At the revPBE level, RhSb$_{2}$Se$_{8}$ (P-1) (remark: doubtful: it includes the strain energy of another functional's geometry) shows an energy of mixing from Rh3Se8 and Sb3Se8 in the R-3 structure of 25.22 meV/atom.